With r2SCAN meta-GGA, we obtain for the N_O–Cuᵢ center in monoclinic hafnia (space group No. 14) (most stable configuration of each charge state) (remark: its two charges lie on unlike sites or axes; not checked against measurements) a transition level above valence band (+1/0) of 1.52 eV, a pressure coefficient of the transition level's height above the valence band (+1/0) of 3 meV/GPa and a pressure coefficient of the transition level's depth below the conduction band (+1/0) of 2 meV/GPa.
Calculations on an isolated Ca atom dissolved in a-SiOC (9% C, no H) (average of the lowest-energy sites of the cells) with PBEsol on r2SCAN geometries (remark: not checked against measurements; the glass is a bond-switching model; charge or spin leaves the guest in some cells; a charge between them is left out, as it didn't stay on the guest) yield a transition level above valence band (+2/0) of 2.57 eV.
With r2SCAN+rVV10, we obtain for Ag_Se in free-standing monolayer 2H-WSe₂ (remark: such values missed their lab check) a transition level above valence band (+1/0) of 0.56 eV, a transition level below conduction band (+1/0) of 1.15 eV, a transition level relative to the vacuum level (+1/0) of -4.79 eV, a transition level above valence band (0/-1) of 1.52 eV, a transition level below conduction band (0/-1) of 0.18 eV and a transition level relative to the vacuum level (0/-1) of -3.82 eV.
Calculations on the point defect O_N in Al₃YN₄ (space group No. 8) (ordered alloy structure, 2a position with a local environment of 2 Al and 2 Y, site–neighbour distances averaging 1.99 Å) with DD-RSH-CAM (remark: a lower state may be missing; this method missed its lab check) yield a transition level above valence band (+1/-1) of 3.92 eV and a transition level below conduction band (+1/-1) of 0.35 eV.
With r2SCAN with HSE06 band edges, we obtain for the point defect Arᵢ in corundum (aluminum oxide) (remark: the carriers may be the host's own; a lower state may be missing; the guest may have taken a host atom's site; the host's gap may be too narrow; the carriers probably lie mostly on the host's atoms) a transition level above valence band (+2/0) of 2.55 eV and a transition level below conduction band (+2/0) of 5.56 eV.
With HSE06 hybrid DFT, we obtain for single Se vacancy in a freestanding 1T-ZrSe₂ monolayer (remark: a shallow level, mostly set by the cell's size; depends on the cell's size; such values missed their lab check) a transition level above valence band (+2/+1) of 0.77 eV, a transition level below conduction band (+2/+1) of 0.44 eV, a transition level relative to the vacuum level (+2/+1) of -5.41 eV, a transition level above valence band (+1/0) of 1.02 eV, a transition level below conduction band (+1/0) of 0.19 eV and a transition level relative to the vacuum level (+1/0) of -5.16 eV.
Calculations on the point defect Be_Si in alpha-quartz silicon dioxide (space group No. 154) (μ_tot(q = +1) = 1 μB, μ_tot(q = 0) = 0 μB) with r2SCAN meta-GGA (remark: the same atoms are lower as another defect; the spin is unsure; this method missed its lab check) yield a transition level above valence band (+1/0) of 0.14 eV and a transition level below conduction band (+1/0) of 6.46 eV.
With r2SCAN with HSE06 band edges, we obtain for the point defect Hᵢ in zinc-blende ZnSe (space group No. 216) (remark: the host's gap may be too narrow) a transition level above valence band (+1/-1) of 1.65 eV and a transition level below conduction band (+1/-1) of 0.77 eV.
Calculations on interstitial Ar in InAl7N8 (space group Cm) (an ordered alloy) with HSE06 hybrid DFT (remark: the carriers may be the host's own; a lower state may be missing; the host's gap may be too narrow; this method missed its lab check) yield a transition level above valence band (+2/+1) of 0.59 eV, a transition level below conduction band (+2/+1) of 3.96 eV, a transition level above valence band (+1/0) of 2.03 eV and a transition level below conduction band (+1/0) of 2.52 eV.
With HSE06 on r2SCAN geometries, we obtain for an extra Ir atom in amorphous fluorosilicate glass (SiOF) with 7% F (average of the lowest-energy sites of the cells) (remark: not checked against measurements; the glass is a bond-switching model) a transition level above valence band (+2/+1) of 2.23 eV, a transition level above valence band (+1/0) of 3.39 eV and a transition level above valence band (0/-1) of 5.24 eV.
With dielectric-dependent range-separated hybrid r2SCAN, we obtain for O adatom on free-standing monolayer TiS₃ (remark: the same atoms are lower as another defect; such values missed their lab check) a transition level above valence band (+1/0) of 0.47 eV, a transition level below conduction band (+1/0) of 1.03 eV and a transition level relative to the vacuum level (+1/0) of -5.55 eV.
Calculations on the point defect Asᵢ in α-gallium(III) nitride with DD-RSH-CAM (remark: a lower state may be missing; this method missed its lab check) yield a transition level above valence band (+3/+1) of 1.75 eV, a transition level below conduction band (+3/+1) of 1.89 eV, a transition level above valence band (+1/0) of 2.29 eV, a transition level below conduction band (+1/0) of 1.34 eV, a transition level above valence band (0/-1) of 3.13 eV and a transition level below conduction band (0/-1) of 0.51 eV.